DFT results

formula & system & theory & remark & ¹¹⁵In C_Q [MHz] \\
\hline
amorphous In-Ga oxide (In:Ga = 1:1) & In atom (bonded to 6 O at 2.02 to 2.61 Å), defect-free, quenched sample 3 & LAK on r²SCAN geometries & such values missed their lab check, which had only other elements; a learned potential made the glass & -320 \\